First-principles data

The reaction Ge-Se + H2S → Ge-SH + H-Se of one molecule with one Ge-Se bond in GeSe2 in the amorphous state (at one 2.4 Å bond picked for a low transition state, with the attacked Ge bonded to 4 Se, and the leaving Se to 2 Ge at an angle of 81° to the bond, in the product) was studied in r2SCAN+rVV10 (remark: a learned potential made the glass), where its distance from the attacked Ge to the leaving Se equals 3.75 Å, its distance from the attacked Ge to the molecule's S equals 2.22 Å, its distance from the molecule's S to the transferred H equals 4.61 Å and its distance from the leaving Se to the transferred H equals 1.50 Å.
The band of the torsion of OH bonded to Hf (one mode per cell) at the reacting site before the step Hf-O-H* + SiMe3(NMe2) → Hf-O-SiMe3* + HNMe2 (earlier: HfCl4 binds at O-H and loses Cl as HCl, then H2O replaces the grafted group's Cl with OH, releasing HCl (three times)) on α-cristobalite SiO2(101) with a single-silanol density of 4.9 nm⁻² (1.6 nm² cell) was studied in DFT (PBEsol) (remark: not checked against measurements; less sure, as it couples to atoms that were held), where its infrared intensity (per cell, field normal to the surface) equals 15 km/mol.
Within LAK on r2SCAN geometries, an In atom (bonded to 5 O; 3.54 Å from the defect) at an O vacancy (charge 0; the missing O was bonded to 1 Ga and 3 Zn; nearest metals Ga at 1.4 Å, Zn at 1.7 Å, Zn at 1.8 Å, Zn at 2.5 Å and Zn at 3.5 Å) in amorphous indium gallium zinc oxide with an atomic ratio of In:Ga:Zn = 1:3:6 (remark: such values missed their lab check, which had only other elements; a learned potential made the glass; the sign means little, as η is near 1) is found to have a quadrupole coupling C_Q of ¹¹⁵In of -140 MHz.
Within HSE06 (partly with r2SCAN force constants) + T-matrix and Boltzmann transport, interstitial Mg (Mg(i)) in rutile SnO2 (charge +2, no free-carrier scattering, 1e20 defects/cm³) (remark: the same calculation in r2SCAN missed its lab check on dopants that give free carriers; the defect's scattering is probably a little low) is found to have a lattice thermal conductivity at 300 K (perpendicular to c) of 27.4 W/(m K) and a lattice thermal conductivity at 300 K (along c) of 43.4 W/(m K).